Computed values

## monoclinic HfO2 (space group P21/c), F on O's site next to Ti on Hf's site, charge 0, spin 1/2, on the O site with 3 Hf at a mean 2.08 Å, about C1 symmetry, nucleus: O with 1 Ti at 2.00 Å and 2 Hf at 2.04 to 2.11 Å, 2.0 Å from the atom with the most spin
HSE06 results
Np↑ − Np↓ in the atom's PAW sphere: -0.006 electrons

## alpha-Al2O3 (space group R-3c), Ga on Al's site next to Mg on Al's site, charge +2, spin 3/2, about C1 symmetry, nucleus: O with 3 Al at 1.90 to 1.99 Å, 2.69 Å from the atom with the most spin, the higher in isotropic coupling's size of 2 such
HSE06 results
Np↑ − Np↓ in the atom's PAW sphere: 0.656 electrons